Calculated properties

Crystal & Symmetry & System & Method & Remark & Result \\
\hline
orthorhombic V$_{3}$GaN & Cmcm & - & r²SCAN+SOC & - & density of states within about 0.4 eV of the Fermi level 0.705 states/eV per atom \\
Y2Cu2Te & P-6m2 & Mn substituting for Cu (site 2 of 2), 25% Mn & DFT (LDA) & - & density of states within about 0.4 eV of the Fermi level 0.702 states/eV per atom; spin polarisation near the Fermi level -12.15 %; largest spin moment on one atom 2.429 μB \\
SnGe5C2 & P1 & - & hybrid DFT (HSE06) & doubtful: the average over energy may be far from the value at the Fermi level itself, and can even change the other way & density of states within about 0.4 eV of the Fermi level 0.018 states/eV per atom \\
tetragonal Ba$_{2}$ZnAl$_{7}$ & P$\bar{4}$m2 & K-for-Ba substitution (KBa), substituted fraction x = 1/8 & hybrid DFT (HSE06) & - & density of states within about 0.4 eV of the Fermi level 0.264 states/eV per atom \\
cubic perovskite BaMoO$_{3}$ & Pm$\bar{3}$m & - & OFR2 & - & density of states within about 0.4 eV of the Fermi level 0.403 states/eV per atom \\
monoclinic NbB$_{3}$ & C2/c & W-for-Nb substitution (WNb), 25% W-doped & WC & - & density of states within about 0.4 eV of the Fermi level 0.257 states/eV per atom \\
hexagonal WAl$_{5}$ & P6$_{3}$22 & - & SG4 & - & density of states within about 0.4 eV of the Fermi level 0.193 states/eV per atom \\
rhombohedral B$_{7}$N$_{5}$P$_{2}$ & R3m & Si-for-B substitution (SiB) (site 5 of 7), 3.57% Si-doped & HSE12s & - & density of states within about 0.4 eV of the Fermi level 0.073 states/eV per atom \\
tetragonal Y$_{3}$Pd$_{12}$Bi & P4/mmm & - & AM05 & - & density of states within about 0.4 eV of the Fermi level 0.435 states/eV per atom \\
tetragonal La$_{2}$AgAl$_{7}$ & P4mm & neutral vacant La site (VLa) (next to 16 Al), supercell of 40 atoms & vdW-DF-cx & - & density of states within about 0.4 eV of the Fermi level 0.345 states/eV per atom \\
BaAu2Bi4 & P42/mnm & Mg substituting for Bi, 6.25% Mg & DFT (PBEsol) & - & density of states within about 0.4 eV of the Fermi level 0.418 states/eV per atom \\
triclinic SnPt$_{3}$S$_{5}$Te$_{3}$ & P1 & P-for-Te substitution (PTe) (site 3 of 3), substituted fraction x = 1/6 & mBEEF & - & density of states within about 0.4 eV of the Fermi level 0.242 states/eV per atom \\
tetragonal Ti$_{4}$AuGa$_{3}$ & P4/mmm & - & optB88-vdW & - & density of states within about 0.4 eV of the Fermi level 0.807 states/eV per atom \\
trigonal ZrTi$_{3}$Zn$_{8}$ & P3m1 & Cd-for-Zn substitution (CdZn) (site 1 of 4), substituted fraction x = 1/24 & DFT (PBEsol) & - & density of states within about 0.4 eV of the Fermi level 0.717 states/eV per atom; spin polarisation near the Fermi level -12.42 %; net spin moment of the cell 13.23 μB; largest spin moment on one atom 1.061 μB \\
tetragonal TiMoAl$_{4}$ & I$\bar{4}$m2 & - & DFT (r2SCAN) & - & density of states within about 0.4 eV of the Fermi level 0.570 states/eV per atom \\
tetragonal Co$_{4}$NiSi$_{5}$ & P4/m & - & DFT (PBEsol) & - & density of states within about 0.4 eV of the Fermi level 0.570 states/eV per atom; spin polarisation near the Fermi level -3.30 %; largest spin moment on one atom 0.133 μB \\
Ag2SnGeTe4 & Fmm2 & neutral Ag-on-Ge antisite, 32-atom cell & hybrid DFT (HSE06) & - & density of states within about 0.4 eV of the Fermi level 0.217 states/eV per atom \\
trigonal Hf$_{2}$ZrNbS$_{8}$ & P3m1 & - & DFT (LDA) & - & density of states within about 0.4 eV of the Fermi level 0.235 states/eV per atom \\
monoclinic Sc$_{4}$SiTe$_{3}$ & P2/c & neutral antisite Sc on the Te sublattice (ScTe) (site 2 of 3), supercell of 32 atoms & r²SCAN+SOC & - & density of states within about 0.4 eV of the Fermi level 0.572 states/eV per atom \\
WSnS2Se2 & - & sheet & hybrid DFT (HSE06) & - & density of states within about 0.4 eV of the Fermi level 0.233 states/eV per atom \\
CsCl-type CoSi & Pm$\bar{3}$m & - & DFT (LDA) & - & density of states within about 0.4 eV of the Fermi level 0.829 states/eV per atom; spin polarisation near the Fermi level -11.32 %; largest spin moment on one atom 0.223 μB \\
hexagonal SrCo$_{3}$B$_{2}$ & P6/mmm & neutral vacant Sr site (VSr), supercell of 36 atoms & HISS & - & density of states within about 0.4 eV of the Fermi level 0.149 states/eV per atom \\
gamma-Nb$_{5}$Si$_{3}$ & - & Pt-for-Si substitution (PtSi), substituted fraction x = 1/12 & DFT (PBEsol) & - & density of states within about 0.4 eV of the Fermi level 0.694 states/eV per atom \\
B27-TiB & - & Ga-for-B substitution (GaB), 12.5% Ga-doped & HSE03 & - & density of states within about 0.4 eV of the Fermi level 0.378 states/eV per atom \\